Bi_5/1T-PtSe2 (monolayer), non-reacted adsorption configuration by rev-vdW-DF2 (remark: the same calculation in r2SCAN+rVV10 missed its lab check) -> E(heaped or upright) − E(flat-lying) -0.90 eV
Mn 6-atom cluster supported on TiN(111) with a complete O layer occupying the next layer of N sites, non-reacted adsorption configuration by RPBE (remark: the same calculation in r2SCAN+rVV10 missed its lab check; a larger cell may hold a lower, longer shape; an idealized termination) -> E(heaped or upright) − E(flat-lying) -0.46 eV